DFT results

With PBEsol, we obtain for Co transport along the Σ9 (114) symmetric [11̄0]-tilt grain boundary in face-centered cubic Cu (remark: the same calculation in r2SCAN missed its lab check) an energy of Co in the substitutional position above its ground-state configuration there of 0.00 eV, a relative energy of the substitutional Co–vacancy pair on Cu sites, referenced to the most stable Co state there of 0.96 eV and an energy of the Co interstitial/interstitialcy relative to the lowest-energy Co configuration there of 1.80 eV.